Computed values

ZnInGaO4 [R3m], Mn on Zn's site, ordered model, charge +3, 2 unpaired electrons; PBEsol (remark: its small supercell probably lowers the symmetry); interatomic distance r(Mn–O) to the 5th closest O atom 2.21 Å; bond-stretching force constant k between Mn and its 5th closest O atom -1.8 eV/Å²